First-principles data

formula	space group	system	method	remark	result
(10-10) potassium bismuth sulfide surface	P-3m1, no. 164	14.0 Å film	sX-LDA	-	valence band maximum below the vacuum level 5.5 eV
BaAgCuSb2	P4/nmm, no. 129	Vac_Sb⁰ center (4-fold site), 30-atom cell	r2SCAN	-	average outward relaxation of the first-neighbor shell around the defect 0.187 Å; largest atomic shift in the host crystal 0.205 Å
Y2Zn2In	P4/mbm, no. 127	-	HSE06	-	electronic DOS in a window of about ±0.4 eV centered on the Fermi energy 0.544 states/eV per atom
NiAuSnSb	-	(11-20)-oriented slab, about 10 Å thick (on the ordered crystal's own axes), with Pb for the outermost Sn	PBEsol	-	electronic DOS in a window of about ±0.2 eV centered on the Fermi energy 0.532 states/eV per atom
HfZr3STe7	P3m1, no. 156	Lu_Hf center, 1 in 4	SOGGA	-	electronic DOS in a window of about ±0.4 eV centered on the Fermi energy 0.288 states/eV per atom
Ca2Rh2SiGeN2	P21/m, no. 11	-	vdW-DF2	doubtful: it includes the strain energy of another functional's geometry	ΔEf -0.9 eV per atom
In5GaN4As2	P1, no. 1	Sn_As center (next to 1 Ga and 3 In), 1 in 4	HSE12	-	electronic DOS in a window of about ±0.4 eV centered on the Fermi energy 0.042 states/eV per atom
TiV2Cr	P4/mmm	(110) surface, 4.1 Å film	HSE06	-	electronic DOS in a window of about ±0.2 eV centered on the Fermi energy 0.773 states/eV per atom
(110) V3Ru2 surface	P4/mmm, no. 123	4.2 Å film	r2SCAN	-	electronic DOS in a window of about ±0.2 eV centered on the Fermi energy 1.196 states/eV per atom
Mn2Fe2PdNi5	Pmmm, no. 47	-	WC	-	electronic DOS in a window of about ±0.4 eV centered on the Fermi energy 1.153 states/eV per atom; spin polarisation in the vicinity of the Fermi level 8.76 %; maximum spin magnetic moment on a single atom 2.864 μB
Cs2IrPdO6	P-3m1	neutral Pd interstitial, 30-atom cell, from the pure elements	r2SCAN	not the ground state	E_f 1.0 eV
Hf2WTiC4	R3m, no. 160	Ti_W⁰ center, 32-atom cell	LDA	-	electronic DOS in a window of about ±0.4 eV centered on the Fermi energy 0.240 states/eV per atom
Rb2Mo3As3	P-6m2, no. 187	Cs_Rb center (site 1 of 2), 1 in 8	r²SCAN+D3(BJ)-ATM	-	energy of substitution -0.1 eV
Hf4ZrS10	P-3m1	In substituting for Hf (site 2 of 2), 1 in 12	r²SCAN+rVV10	-	energy of substitution 4.9 eV
Sr2PdCuAs2	P-6m2, no. 187	Ca_Sr center, 1 in 8	HSE06	doubtful	electronic DOS in a window of about ±0.4 eV centered on the Fermi energy 0.197 states/eV per atom
Pd6Zn2B	Fm-3m	(111) surface, 9.1 Å film	HSE06	doubtful: it includes the strain energy of another functional's geometry	specific surface energy 1.3 J/m²